Compound & Symmetry & Case & Theory & Remark & Result \\
\hline
the reaction CoH(PF3)4(g) + 2 SiH3N(CH3)2(g) → CoSi2(s) + 2 HN(CH3)2(g) + 4 PF3(g) + 5/2 H2(g) & - & - & ωB97M(2) with measured sublimation enthalpies and rev-vdW-DF2's formation energy of the solid & the same calculation in ωB97M-V missed its lab check & reaction enthalpy at 298 K 2.97 eV \\
zinc-blende GaP & F-43m & interstitial Ga, net spin 1 μB at charge +2 and 0 μB at charge +1, in a metastable form at charge +1 & r2SCAN meta-GGA & such values missed their lab check & FWHM at 0 K of the luminescence from electron capture by a centre of charge +2 0.14 eV; FWHM at 0 K of the luminescence from hole capture by a centre of charge +1 0.14 eV \\
α-Al2O3(0001) after chlorination, with 5.1 terminal Cl/nm² and 5.1 bridging OH/nm² & - & reaction O-H* + ZrCl4 → O-ZrCl3* + HCl (first ligand exchange), 1.37 nm² supercell & r²SCAN+rVV10 & this method missed its lab check on barriers; includes a rearrangement after desorption & overall barrier height including desorption, max(Ej − Ei) over all states i and later states j 1.97 eV \\
4H-SiC & P63mc & Ga on C's site, 4H polytype, hexagonal (h) C site, neutral, 1 unpaired electron, 1e20 defects/cm³, 300 K, relaxation-time approximation & r²SCAN + T-matrix and Boltzmann transport & this method missed its lab check; leaves out scattering by the defect's spin or reorientation; rough, as its electronic state depends on the k-points & cut-off frequency below which phonon modes account for 50% of the lattice heat conduction 2.4 THz; phonon mean free path (MFP) at which cumulative κ reaches 50% of the total 1500 nm \\
InAs (110) surface, otherwise clean & - & reaction Cl* → Cl(g) (desorption of a radical) at a surface In atom, adjacent to a bare arsenic site, in-plane cell area 1.57 nm² & r²SCAN+rVV10 & - & length of the In-Cl bond before it breaks 2.40 Å \\
β-phase PbF2(111) & - & reaction PbCl* + F* + HCl(g) → PbCl2* + HF(g) at a top Pb atom (originally bonded to 7 F), 1.35 nm² surface cell & HSE06-D3(BJ)//r²SCAN+rVV10 & not checked against measurements; may include a rearrangement of the surface & reaction energy of the ligand's uptake -0.49 eV \\
Ni3Si & Pm-3m & W migration by the vacancy mechanism, on Ni's site, paired with a vacancy of Ni & RPBE on r²SCAN geometries & the same calculation in r2SCAN missed its lab check; an upper bound & diffusion activation energy at constant vacancy concentration 0.64 eV \\
a-In–Ga–Zn–O with cation ratio In:Ga:Zn = 5:1:6 & - & O atom (bonded to 2 In, 1 Ga and 1 Zn; 2.94 Å from the defect) at interstitial H (charge +1; as a hydroxyl; nearest metals In at 2.5 Å, In at 2.6 Å, In at 2.7 Å, Ga at 2.7 Å and Zn at 3.0 Å) & r2SCAN meta-GGA & not checked against measurements; a learned potential made the glass; without the cell's charged background, about 0.2 eV higher per unit of positive charge; with the core hole its sign may differ & initial-state ΔBE(O 1s) vs. the O mean in the defect-free film 0.04 eV; O 1s binding energy shift without final-state effects, relative to the same atom in the absence of the defect -0.13 eV \\
wurtzite AlN co-doped with Sr (4.17% of cation sites) and Hf (4.17% of cation sites) & - & no applied stress, one quasirandom Al44Sr2Hf2N48 supercell, lowest-energy route found for polarity inversion of 48 f.u., path unconstrained & GGA-PBEsol & not checked against measurements & ferroelectric switching energy barrier 75.6 meV per formula unit \\
InAlP2 (P-4m2) with Zn on 6.25% of the In sites (6.8×10²⁰ cm⁻³) & - & ordered alloy, periodic array of neutral dopants, at the undoped r2SCAN lattice, no spin-orbit coupling & r2SCAN meta-GGA & the same calculation in HSE06 missed its lab check & optical hole mass with EF shifted rigidly in the undoped host bands to give the same hole count 0.661 m_0; unscreened plasma frequency ħω_p (rigid-band model of the undoped host, same hole density) 1.19 eV \\
interstitial H near the HfO2/Si(001) interface & - & a-HfO2, 0.6 Å from interface 2 (bottom Si(001) face against HfO2), 1 O neighbours for q = +1, 1 Si neighbours for q = -1 & r2SCAN meta-GGA & one site in one model; the same calculation in HSE06 missed its lab check & effective U for charge state 0 -1.45 eV \\
elementary step Si3H8* → SiH3SiH2* + SiH3* on the Si-terminated C54-TiSi2(111) slab bearing 3.7 N(CH3)2 species per nm² & - & surface cell area 1.36 nm² & optB88-vdW//rev-vdW-DF2 & the same calculation in rev-vdW-DF2 missed its lab check on clean surfaces' barriers; the layer rearranges into a higher form than its reference, and a lower one may exist; a lower path, on which other bonds change too, may exist & activation energy of the reverse reaction from the separately adsorbed products 1.25 eV \\
gaseous Sn(NCO)4 & - & name: tetrakis(isocyanato)tin & G0W0@ωB97X-D3(BJ)//ωB97X-D3(BJ) & not checked against measurements & ionisation energy of occupied level 2, counted from the highest, degenerate levels grouped 12.2 eV; ionisation energy of occupied level 3, counted from the highest, degenerate levels grouped 12.5 eV; ionisation energy of occupied level 4, counted from the highest, degenerate levels grouped 16.5 eV; ionisation energy of occupied level 5, counted from the highest, degenerate levels grouped 16.6 eV; ionisation energy of occupied level 6, counted from the highest, degenerate levels grouped 17.5 eV; ionisation energy of occupied level 7, counted from the highest, degenerate levels grouped 18.0 eV \\
reaction Si2H6* → 2 SiH3* on Rh(111) precovered with 1.3 hfac per nm² & - & 1.57 nm² cell, hfac: hexafluoroacetylacetonate & r²SCAN+rVV10//rev-vdW-DF2 & the same calculation in rev-vdW-DF2 missed its lab check on clean surfaces' barriers; it may split as it lands; the path may rise further; only an estimate, as no saddle converged; the slab's lower magnetic state isn't used; further bonds break past the saddle & energy barrier for the surface reaction from the adsorbed initial state 0.04 eV \\
alpha-quartz SiO2 & P3221 & Ga on Si's site next to Ga on Si's site, in its lowest form at each charge & DD-r²SCAN & the pair may not be bound; not checked against measurements & ΔV_rel (q = -2, EF = EV) 17.3 Å^3; charge-state -2 relaxation volume, Fermi level pinned to the conduction band edge -24.0 Å^3; change in formation energy per unit tensile biaxial strain in the (001) plane for charge state -2 with the Fermi level at the valence band maximum -87 meV/%; rate of change of the formation energy with uniaxial-stress tensile strain along [100], q = -2, Fermi energy at the valence band edge, lowest value over orientations -54 meV/%; max. dE_f/dε over orientations (uniaxial stress ∥ [100], tensile ε > 0, q = -2, EF = E_VBM) -27 meV/% \\
bare zinc-blende ZnS(110) & - & surface Zn atom (bonded to 3 S, and to Cl and Hf of the adsorbate; 0.5 Å below the adsorbate-free surface's top heavy atom) beside intact adsorbed HfCl4, coverage = 0.82/nm2 & HSE06 ΔSCF on r²SCAN+rVV10 geometries & its lab check passed, but had no case like this; its calibration, in a metal, may not carry over & BE(Zn 2p3/2) relative to E_vac of the surface prior to adsorption (single-line experimental calibration) 1027.60 eV \\
hafnon (hafnium orthosilicate) & - & defect pair of La at the Hf position and antisite Si on the Hf sublattice, charge-state-specific ground-state geometry & DD-r²SCAN & not checked against measurements & minimum principal component of the elastic dipole tensor, charge state -1, Fermi level at the valence band maximum (positive for expansion) -0.3 eV; intermediate principal component of the defect elastic dipole in charge state -1, Fermi energy at the valence-band maximum, positive for a defect that expands the host 14.0 eV; largest eigenvalue of the defect force-dipole tensor at charge -1, with the Fermi level at the valence band edge (positive when the defect expands the lattice) 25.5 eV \\
gallium(III) arsenide & - & defect pair of Si at the Ga position and a H interstitial, charge +1, spin 1/2, about C3v symmetry, nucleus: H with 1 Si at 1.54 Å and 1 As at 1.86 Å, part of the defect, 1.86 Å from the atom with the most spin & PBEsol on HSE06 geometries & this charge is never the stable one & isotropic component of the ¹H hyperfine tensor -4.79 MHz; ¹H dipolar hyperfine coupling T (A∥ = a_iso + 2T) 18.0 MHz; spin-up minus spin-down electron count in the atom's Voronoi cell 0.129 electrons \\
niobium mononitride & P-6m2 & migration of the Ir interstitial & RPBE on r²SCAN geometries & not checked against measurements & migration barrier within the (001) plane 1.79 eV; upper bound on the 3D migration barrier 2.67 eV; solution energy at the highest saddle point, relative to bulk Ir 12.46 eV \\
(100)-oriented Si slab with a 2×1 reconstruction and every dimer atom singly terminated by Br & - & recoil ejection of Si from the surface, Si kicked along the outward surface normal with 17.93 eV, bonded by 4 Si-Si bonds, 3.31 Å beneath the topmost atom, 1.18 nm² supercell, T = 0 K, single trajectory & r²SCAN molecular dynamics & - & atomic-sphere-projected spin magnetic moment of the silicon at 4.92 fs into the trajectory 0.00 μ_B; atomic-sphere-projected spin magnetic moment of the silicon at 10.21 fs into the trajectory 0.00 μ_B; atomic-sphere-projected spin magnetic moment of the silicon at 14.98 fs into the trajectory 0.00 μ_B; atomic-sphere-projected spin magnetic moment of the silicon at 21.01 fs into the trajectory 0.22 μ_B; atomic-sphere-projected spin magnetic moment of the silicon at 27.65 fs into the trajectory 0.22 μ_B; atomic-sphere-projected spin magnetic moment of the silicon at 35.64 fs into the trajectory 0.01 μ_B \\
pristine (0001) facet of β-phase Si3N4 & - & C atom (bonded to 3 H and N; C-N 1.44 Å; one of 2 alike) of intact adsorbed Ti(NMe2)4, coverage = 0.67/nm2 & r²SCAN ΔSCF on r²SCAN+rVV10 geometries & its lab check passed, but had no case like this; the surface is metastable, as it has a lower form; at best metastable, as a reacted form is lower & BE(C 1s) relative to E_vac of the surface prior to adsorption (single-line experimental calibration) 292.60 eV \\
titanium mononitride & Fm-3m & cleavage fracture on a (100) plane decorated with F_N substitutional defects, 1 F per 4 primitive 2D cells (2.79 nm⁻²), neutral cell, cleavage plane between layers 2.12 Å apart, both faces expose Ti and N & r2SCAN meta-GGA & - & unrelaxed E_sep (opening δ = 0.25 Å) 0.433 J/m^2; unrelaxed E_sep (opening δ = 0.38 Å) 0.804 J/m^2; unrelaxed E_sep (opening δ = 0.45 Å) 1.009 J/m^2; unrelaxed E_sep (opening δ = 0.65 Å) 1.554 J/m^2; unrelaxed E_sep (opening δ = 0.9 Å) 2.078 J/m^2; unrelaxed E_sep (opening δ = 1.4 Å) 2.686 J/m^2 \\
carbon & Fd-3m & defect pair of a Si substitutional and a H interstitial, net magnetization 1 μB (q = 0), 0 μB (q = -1), metastable geometry for q = -1 & DD-r²SCAN & the pair isn't bound at some charges & mass-weighted displacement ΔQ between charge states 0 and -1 0.36 amu^½ Å; maximum atomic displacement between charge states 0 and -1 0.04 Å \\
BZO & Pm-3m & brittle cleavage parallel to the (110) crystallographic plane, ideal cubic perovskite, cut sharing one atomic plane between the two sides, O terminating both halves & r2SCAN meta-GGA & this cut was chosen for its relaxed work, and a flat one may break fewer bonds & tensile stress across the cleavage plane when rigidly opened by 1.4 Å 17.5 GPa; tensile stress across the cleavage plane when rigidly opened by 1.9 Å 10.0 GPa; tensile stress across the cleavage plane when rigidly opened by 2.6 Å 4.12 GPa; tensile stress across the cleavage plane when rigidly opened by 3.6 Å 1.15 GPa \\
hydroxylated anatase TiO2(001), with 4.7 terminal OH per nm² & - & I atom (in I3Ti; bonded to Ti; accepting an H bond from O; one of 3 alike) of the adsorbed product of the step O-H* + TiI4 → O-TiI3* + HI, coverage 0.78 per nm² & r²SCAN ΔSCF on r²SCAN+rVV10 geometries & not checked against measurements; the real surface's full reconstruction is left out; the product may have lower forms & core-level I 3d5/2 binding-energy shift (relative to I bonded to Ti in gaseous titanium tetraiodide) -1.78 eV; initial-state part of the I 3d5/2 shift (relative to I bonded to Ti in gaseous titanium tetraiodide) -0.85 eV; final-state (screening) part of the I 3d5/2 shift (relative to I bonded to Ti in gaseous titanium tetraiodide) -0.93 eV \\
Ru2Al3 & I4/mmm & C trapped at a vacancy of Al, the lowest of the inequivalent Al sites, C next to 4 Ru and 1 Al, including the vacancy's formation, C taken from CH4 with release of H2, removed Al referred to the pure element & r²SCAN+rVV10 on rescaled r²SCAN geometries & not checked against measurements & heat of solution without zero-point correction 4.01 eV; ZPE-corrected solution energy (ZPE from r2SCAN) 3.44 eV \\
a-In–Ga–Zn–O with cation ratio In:Ga:Zn = 3:1:1 & - & O atom (neighbours Zn at 2.01 Å (which has 5 O), Zn at 2.07 Å (4 O), In at 2.11 Å (5 O), Zn at 2.13 Å (5 O)), defect-free, melt-quenched sample 8, broadened by 1 eV, energy scale aligned to the experimental peak of ZnO & LAK with a full core hole on r²SCAN geometries & not checked against measurements; a learned potential made the glass & O K-edge absorption intensity at the top of peak 1 of 3 (as a cross section) 1.07 Mb; absolute height of the 2nd of 3 peaks in the oxygen K-edge absorption spectrum 0.44 Mb; O K-edge XANES peak cross-section (peak 3 of 3) 0.47 Mb \\
a-InGaZnO4 obtained at a quenching rate of 3 K ps⁻¹ & - & O atom (bonded to 2 In and 2 Zn; 3.55 Å from the defect) at interstitial H (charge +1; as a hydroxyl; nearest metals Ga at 2.4 Å, Zn at 2.5 Å, In at 2.6 Å, In at 3.1 Å and Zn at 3.1 Å) & HSE06 on r²SCAN geometries & such values missed their lab check; a learned potential made the glass & ¹⁷O QCC (C_Q) 4.15 MHz \\
amorphous InZnO_x (In/Zn = 5/1) & - & O atom (bonded to 4 In at 2.09 to 2.24 Å), pristine structure from quench run 7 & r2SCAN meta-GGA & such values missed their lab check; a learned potential made the glass & ¹⁷O QCC (C_Q) 3.24 MHz; asymmetry parameter of the nuclear quadrupole interaction 0.81 \\
fluorinated (10-10) facet of wurtzite-phase ZnO carrying 11.9 F per square nanometre & - & ligand transfer F* + ZrCl4 → Cl* + ZrFCl3, which hands Cl to a top Zn atom (originally bonded to 4 F and 1 O), 1.34 nm² surface cell & r²SCAN+rVV10 & the surface is metastable, as it has a lower form & zero-point energy correction to the transition-state energy, relative to the separated reactants 0.03 eV; zero-point contribution to the reaction energy with reactants and products both at infinite separation 0.00 eV \\
amorphous SiO2 capacitor with TaN(001) electrodes and 4.0 excess O atoms per nm² & - & added O atom (bonded to 5 Ta at 2.18 to 2.59 Å; in the electrode's outer plane) at O on N's site (in the electrode's outer plane) in a stack & LAK ΔSCF on r²SCAN geometries & atoms' shifts narrowly missed their lab check; one small model of the interface; the shift's zero is unsure by a few tenths of an eV & O 1s core-level shift relative to the mean binding energy 3 to 5.5 Å from the metal in defect-free amorphous SiO2 -1.44 eV \\
Lu:Hf0.5Zr0.5O2 in the antipolar Pbca phase, 6.25 cation% Lu, with compensating V_O on 1.56% of O sites & - & epitaxially strained to the (001) plane of the polar phase at 0% biaxial strain, in its own lowest-energy orientation, single Hf15Zr15Lu2O63 SQS & r²SCAN+rVV10 & - & unit-cell volume per cation site 33.68 Å^3; σ∥ (mean in-plane stress, tensile positive) 1.6 GPa \\